Computed values

Compound	Space group	System	Method	Result
ordered In0.4Ga0.2Al0.4P	No. 160	+3.6% uniaxial strain parallel to [1-100]	DFT-r2SCAN	calculated direct band gap 1.249 eV
gold bismuth indium oxide Au2BiInO4	No. 164	-	MACE-MPA-0 (machine-learned potential)	compression modulus 92 GPa
iron tantalum sulfide FeTaS4	No. 187	+3% (0001) biaxial strain, out-of-plane dimension fixed	PBE+D3(BJ)	average nearest-neighbour interatomic distance 2.390 angstrom; minimum distance from Ta to its nearest neighbors 2.475 angstrom; longest center-to-vertex distance in the Ta coordination polyhedron 2.475 angstrom
ScInAl2N4	Pm	-	PET-OMat-S (machine-learned potential)	ΔHf -1.04 eV/atom
CrSbCo2O6	No. 63	-	PBE+U	ΔHf -1.56 eV/atom
ordered W0.5Mo0.5Se1.75Te0.25	No. 6	-	DFT-HSE06	calculated direct band gap 1.367 eV
SnZrS3Se	No. 156	-	PBE+D3(BJ)	cell length a 3.678 angstrom; lattice constant c 11.78 angstrom; density 4.634 g/cm³; average nearest-neighbour interatomic distance 2.590 angstrom; minimum distance from Sn to its nearest neighbors 2.584 angstrom; longest center-to-vertex distance in the Sn coordination polyhedron 2.586 angstrom
Pt3NiGe2Si2	Pm	-2.4% biaxial strain in the (001) plane	DFT-PBE	cell length a 5.524 angstrom; b-axis length 3.508 angstrom; lattice constant c 6.207 angstrom; density 11.67 g/cm³; average nearest-neighbour interatomic distance 2.434 angstrom; minimum distance from Ni to its nearest neighbors 2.385 angstrom
ruthenium palladium nickel silicide RuPdNiSi6	No. 156	-	DFT (LDA)	density of states within about 0.2 eV of the Fermi energy 0.251 states/eV per atom
ordered Ge0.125Si0.875	No. 6	with the lattice vectors of PbSi7	DFT (LDA)	calculated band gap 0.31 eV
copper indium aluminum oxide CuIn2Al3O8	No. 8	-	MACE-MPA-0 (machine-learned potential)	compression modulus 158 GPa
Ga8Se7S	P3m1	-3.6% biaxial strain in the (0001) plane, other dimensions held	PBE+D3(BJ)	direction-averaged hole mass mh (harmonic mean) 0.288 mₑ; mean in-plane normal stress in the tension-positive convention -5.126 GPa
ordered LiCl0.75Br0.25	No. 166	pressurized to 4 GPa	rev-vdW-DF2	calculated direct band gap 5.429 eV
molybdenum selenide MoSe2	No. 160	with the lattice vectors of MoS2	rev-vdW-DF2	average nearest-neighbour interatomic distance 2.500 angstrom; mean Se-site bond distance (CN = 3) 2.501 angstrom
VWO5	I4mm	-	DFT-PBE	density of states within about 0.2 eV of the Fermi energy 0.322 states/eV per atom
PtZnSeTe	P4/mmm	-1.2% uniaxial strain along [110]	DFT-r2SCAN	mean atomic volume 20.2 Å³/atom